Crystal & Case & Method & Remark & Result \\
\hline
nitrogen-decorated oxygen vacancy close to the a-Al$_{2}$O$_{3}$/bixbyite-In$_{2}$O$_{3}$(001) interface & distance to interface 1: 7.3 Å, bixbyite In$_{2}$O$_{3}$ side & r2SCAN meta-GGA & one site in one model; a lower electronic state wasn't relaxed; the defect moves or rebonds away from this site; an unsure charge correction; not checked against measurements & energy needed to detach the bound N as a free atom when E$_{F}$ lies at the bixbyite In$_{2}$O$_{3}$ valence band maximum (VBM) 2.96 eV \\
N-decorated O vacancy near the interface of amorphous ZrO$_{2}$ on amorphous Al$_{2}$O$_{3}$ & 0.1 Å into the a-Al$_{2}$O$_{3}$ from interface 1 & HSE06 hybrid DFT & one site in one model; a nearby site is lower; a lower state of another sort isn't counted; not checked against measurements & nitrogen binding energy (positive when bound, relative to the free atom) for a charge-conserving reaction at q = 0 6.43 eV \\
N-decorated O vacancy near the interface of amorphous HfO$_{2}$ on amorphous SiO$_{2}$ & 5.5 Å into the a-HfO$_{2}$ from interface 1 & HISS & one site in one model; not checked against measurements & nitrogen binding energy (positive when bound, relative to the free atom) for a charge-conserving reaction at q = +1 3.30 eV; nitrogen binding energy (positive when bound, relative to the free atom) for a charge-conserving reaction at q = 0 5.93 eV; detachment energy of nitrogen as a free atom when the Fermi level lies at the conduction band edge of amorphous HfO$_{2}$ 9.20 eV \\
an O vacancy with added N near the interface of nitrided SiO2 on the polar faces of 4H-SiC & 0.9 Å into the amorphous SiO2 from interface 1, the Si face, (0001), of 4H-SiC against nitrided SiO2 & r2SCAN meta-GGA & one site in one model; not checked against measurements & nitrogen binding energy (positive when bound, relative to the free atom) for a charge-conserving reaction at q = 0 5.21 eV; E$_{b}$(N) (free-atom reference, E$_{F}$ = E$_{V}$ of 4H-SiC, positive if bound) 5.21 eV; BE w.r.t. free N atom (positive = bound, midgap E$_{F}$ in 4H-SiC) 5.56 eV; E$_{b}$ vs. free N atom (E$_{F}$ = E$_{c}$ of 4H-SiC, > 0 if bound) 6.86 eV \\
O vacancy with extra N near the Ga-terminated GaAs(001)/Al$_{2}$O$_{3}$ interface & 0.1 Å into the amorphous Al2O3 from interface 1, the upper cation-terminated (001) face of GaAs against Al2O3 & HSE06 hybrid DFT & one site in one model; includes a wider rearrangement of the stack; a lower structure may be missing; not checked against measurements & energy gain upon attaching an isolated nitrogen atom with the electron chemical potential at the VBM of GaAs 2.39 eV; binding energy relative to an isolated N atom with the Fermi level at midgap of GaAs (positive = bound) 4.23 eV; E$_{bind}$(N) (isolated-atom reference, exothermic positive, E$_{F}$ = E$_{CBM}$ of GaAs) 6.11 eV \\
N-decorated O vacancy near the interface of amorphous SiO$_{2}$ on amorphous InGaZnO$_{4}$ & 3.1 Å into the a-InGaZnO$_{4}$ from interface 2 & r2SCAN meta-GGA & one site in one model; not checked against measurements & nitrogen binding energy (positive when bound, relative to the free atom) for a charge-conserving reaction at q = +1 3.14 eV; nitrogen binding energy (positive when bound, relative to the free atom) for a charge-conserving reaction at q = 0 3.90 eV; detachment energy of nitrogen as a free atom when the Fermi level lies at the conduction band edge of amorphous InGaZnO$_{4}$ 4.36 eV \\
O vacancy with added N near the interface of orthorhombic Hf$_{0.5}$Zr$_{0.5}$O$_{2}$(100) on amorphous Al$_{2}$O$_{3}$ & 0.0 Å into the a-Al$_{2}$O$_{3}$ from interface 1 & HISS & one site in one model; a lower structure may be missing; not checked against measurements & nitrogen binding energy (positive when bound, relative to the free atom) for a charge-conserving reaction at q = +2 1.51 eV; binding energy (positive if bound) relative to a free N atom (Fermi level at mid-gap of orthorhombic Hf0.5Zr0.5O2) 2.59 eV \\